Simulation summary

Ba4FeBi3O12 in Im-3m, neutral O vacancy (next to 2 Bi), 40-atom cell / HSE12 (remark: doubtful) / net spin magnetisation per cell: 8.992 Bohr magnetons
trigonal RbK5As2 in P3m1 / HSE06 (remark: doubtful: it includes the strain energy of another functional's geometry) / heat of formation: -0.36 eV per atom
hexagonal MnCo3Ni3 in P63/m / SevenNet-0 (machine-learned potential) / polycrystalline shear modulus in the Voigt-Reuss-Hill approximation: 65.60 GPa / isotropic Young's modulus in the Voigt–Reuss–Hill (VRH) scheme: 172.6 GPa / stiffness matrix element C11: 240.8 GPa / stiffness matrix element C12: 129.2 GPa / stiffness matrix element C13: 96.40 GPa / stiffness matrix element C33: 274.8 GPa
rhombohedral MnCo4Ga3 in R-3m, Ru_Co (8-fold site), substitution level 1/16 / PBEsol+DMFT / largest screened d-shell local moment in the paramagnetic phase: 3.346 Bohr magnetons / largest instantaneous d-shell moment m_inst: 3.544 Bohr magnetons